Calculated properties

crystal  system  theory  remark  result
surface-bound NO on the (0001) facet of ruthenium  1.02 nm² cell  rev-vdW-DF2  -  work function at a coverage of 15.7 per nm² 6.96 eV; average Bader charge per adsorbate at a coverage of 15.7 nm⁻² -0.45 e
initially bare Ir(111), after adsorbing 5.2 F per nm²  0.76 nm² cell  RPBE//r²SCAN+rVV10  r2SCAN+rVV10 missed its lab check on level shifts  φ 6.75 eV; work function change upon surface modification 1.39 eV